Computed values

Within N12, Nb2Ga (space group I4/mmm, tetragonal) is found to have a computed energy band gap of 0.00 eV.
Within DFT-r2SCAN, ordered Sr4.5Ca0.5Si3 (space group C2/m, monoclinic) is found to have an electronic DOS in a window of about ±0.4 eV centered on the Fermi energy of 0.456 states/eV per atom.
Within MACE-MPA-0+D3(BJ) (machine-learned potential), a two-dimensional (2D) nanosheet of MgPt3O8 (space group R-3m, rhombohedral) (2 ML) is found to have an energy of cleavage of 0.38 J/m2.
The (311) facet of Pt3Al (space group Pm-3m, cubic) (7.0-Å-thick slab) was studied in DFT-r2SCAN, where its electronic DOS in a window of about ±0.2 eV centered on the Fermi energy equals 0.640 states/eV per atom.
The (010) facet of MnFe2Ga (space group Immm, orthorhombic) (8.0-Å-thick slab) was studied in PBEsol+DMFT, where its largest paramagnetic-state d-shell local moment at long times equals 3.685 μ_B and its largest instantaneous d-shell magnetic moment equals 3.812 μ_B.
Within DFT-HSE06, the (101) surface of SrGa6 (space group P4/nbm) (11.9 Å film) (remark: doubtful: the cells may differ in a second way, such as a distortion that only some of them made, so their differences needn't come from the stated change) is found to have an electron work function of 3.58 eV.
Within DFT-r2SCAN, Ni-site Li (Li_Ni) (site 2 of 4) in MnPt2Ni5 (space group Pmmm, orthorhombic) (1-in-20 replacement) is found to have an electronic DOS in a window of about ±0.4 eV centered on the Fermi energy of 0.822 states/eV per atom, a spin polarization near the Fermi level of -55.29 %, a net μ_spin per cell of 32.93 μ_B and a max. atomic spin moment ms of 3.874 μ_B.
Within DFT-PBEsol, a film, in (110) orientation, of La5AgZn4 (roughly 8 Å in thickness, outermost Ag sites occupied by Cu) is found to have an electronic DOS in a window of about ±0.2 eV centered on the Fermi energy of 0.985 states/eV per atom.